Crystal & Space group & Case & Theory & Result \\
\hline
Ag$_2$Zn & #139 & +2.4% (100) biaxial strain, out-of-plane dimension fixed & hybrid DFT (HSE06) & calculated band-gap energy 0.00 eV \\
AlIn$_3$P$_3$Sb & #6 & - & DFT (PBEsol) & atomic volume 26.0 Å3/atom \\
Ti2Ga & P-62m & - & DFT (PBEsol) & D(E) averaged from about 0.2 eV below to about 0.2 eV above E$_F$ 0.784 states/eV per atom; unscreened plasma energy averaged over polarisation directions 2.592 eV; ħω_p,ab 2.736 eV; Drude plasma frequency for light polarized along c 2.277 eV; orientationally averaged ρλ figure of merit 19.80 10⁻¹⁶ Ω m²; product of resistivity and electron mean free path in the ab plane 19.89 10⁻¹⁶ Ω m² \\
ZnZrBi & P4/nmm & - & DFT (PBEsol) & atomic volume 22.0 Å3/atom \\
In$_2$ZrF$_6$ & #12 & - & HISS & calculated lowest direct bandgap 4.053 eV \\
ordered Hf$_{0.2}$Zr$_{0.8}$ & #71 & (010) biaxial strain, ε = +1% & hybrid DFT (HSE06) & atomic volume 23.4 Å3/atom \\
KRbNa$_2$S$_2$ & #99 & - & SOGGA11 & frequency of the lowest Γ-point optical mode (negative values denote imaginary frequencies) 27.74 cm-1; mean electronic dielectric constant ε$_∞$ 3.728; n$_{avg}$ (long-wavelength limit, mean over directions) 1.931; n$_e$ − n$_o$ -0.054 \\
PtSb$_2$ (platinum diantimonide) & #225 & - & hybrid DFT (HSE06) & frequency of the lowest Γ-point optical mode (negative values denote imaginary frequencies) 110.5 cm-1 \\